Calculated properties

[harmonic transition-state theory on rev-vdW-DF2] dissociation of adsorbed MoCl5 into MoCl4* and Cl* on Si-terminated Mo3Si(110) bearing 3.0 N(CH3)2 per nm², 1.35 nm² cell (remark: this method missed its lab check on clean surfaces' barriers; the layer rearranges into a higher form than its reference, and a lower one may exist; may be too fast, as any rise to the separated fragments isn't counted): log10 of the rate constant of the forward reaction in s⁻¹ at 200 °C = 10.8, log10 of the rate constant of the forward reaction in s⁻¹ at 300 °C = 11.2, log10 of the rate constant of the forward reaction in s⁻¹ at 400 °C = 11.4, log10(reaction probability per collision from the gas) at 300 °C, site blocking by the layer ignored = 0.0
[HSE06 on r²SCAN geometries] heavily doped GaP (F-43m) with 3.12% substitution of Ga by Be ([Be] = 7.7×10²⁰ cm⁻³), periodic array of neutral dopants, at the undoped r2SCAN lattice, no spin-orbit coupling (remark: not checked against measurements): rms hole–impurity matrix element times supercell volume at momentum transfer 0.58 Å⁻¹, 0.27 eV from the band edge = 21 eV Å³